{"compound": "Ca₂Mg₃Pd", "space_group": "R3̄m", "method": "DFT-r2SCAN", "phonon-limited basal-plane resistivity at room temperature [micro-ohm cm]": 13.67, "ρc (phonon-limited, 300 K) [micro-ohm cm]": 13.76, "electron-phonon coupling strength λ": 0.277, "electron mean free path (EMFP) at room temperature [nm]": 11.06}
{"compound": "MgGeS₃", "space_group": "R3̄", "method": "MACE-MPA-0 (machine-learned potential)", "bulk modulus B0 [GPa]": 70}
{"compound": "SrCdIn", "space_group": "Imm2", "method": "DFT-PBEsol", "density of states within about 0.4 eV of the Fermi energy [states/eV per atom]": 0.446, "highest Γ-point phonon frequency of the simulation cell [1/cm]": 151.0}
{"compound": "WVTe₄", "space_group": "Amm2", "method": "DFT-r2SCAN", "net magnetization [μB per atom]": 0.17}